Simulation summary

| crystal | functional | remark | enthalpic barrier at 298 K from infinitely separated reactants along the singlet reaction path [kJ/mol] |
|---|---|---|---|
| the gas-phase protolysis NiCp2 + N2H4 → Ni(NH2NH)Cp + CpH | PW6B95-D3(BJ)//ωB97X-D3(BJ) | the same calculation in ωB97M-V missed its lab check on activation energies | 133.4 |